{"formula": "CaCr₂Se₄", "sg": "No. 10", "case": "temperature: 600 K", "xc": "r2SCAN", "median phonon MFP for thermal transport [nm]": 11, "thermal-conductivity-weighted median phonon group velocity [km/s]": 2.2, "thermal-conductivity-weighted median phonon lifetime [ps]": 5.2}
{"formula": "Ca₆O₈Zr", "sg": "No. 225", "xc": "r2SCAN", "average on-site IFC (Ca) [N/m]": 146, "average on-site IFC (Zr) [N/m]": 388, "average on-site IFC (O) [N/m]": 144}
{"formula": "Zn5TeSe4", "sg": "R3m", "xc": "r2SCAN", "remark": "signs depend on the cell's orientation", "nonlinear optical coefficient d33 [pm/V]": 35.6, "nonlinear optical coefficient d22 [pm/V]": -23.6, "nonlinear optical coefficient d31 [pm/V]": -15.2}
{"formula": "HfSeTe", "sg": "No. 12", "case": "temperature: 600 K", "xc": "r2SCAN+rVV10", "lattice thermal conductivity along the a axis [W/(m K)]": 1.1, "lattice thermal conductivity along the b axis [W/(m K)]": 4.0, "κ_lat (c axis) [W/(m K)]": 3.4}